We ran DFT (PBEsol) on a neutral Va_Mo center (next to 2 Mo and 6 W) in W₃Mo₅ (#229) (32-atom cell, W-rich growth conditions) and found that its formation enthalpy is 3.24 eV.
We ran PET-OMat-S (machine-learned potential) on InBiO₂ (#194) and found that its volume per atom is 17.4 Å³ per atom.
We ran hybrid DFT (HSE06) on Ti₄Nb₄Si₅Ge₃ (#6) and found that its DOS within ~0.4 eV of E_F is 0.382 states/eV per atom.
We ran AM05 on S substituting for As in zinc-blende InAs (F-43m) (1 in 16) (remark: doubtful: it includes the strain energy of another functional's geometry) and found that its substitution energy E_sub is -0.24 eV.
We ran BLYP on a Ga_Si center (6-fold site) in SrAu₃Si₂ (#2) (substituted fraction x = 1/8) (remark: doubtful: it includes the strain energy of another functional's geometry) and found that its substitution energy E_sub is -0.44 eV.
We ran BLYP on La₈Ir₃ (#148) and found that its calculated energy gap is 0.00 eV.
We ran PET-MAD-S 1.6 (machine-learned potential) on a neutral vanadium-on-Ru antisite (site 1 of 2) in VWRu₆ (#187) (24-atom supercell, elemental reference states) and found that its formation enthalpy is -0.19 eV.
We ran r²SCAN+SOC on TaMoCuAl₈ (#8) and found that its DOS within ~0.4 eV of E_F is 0.225 states/eV per atom.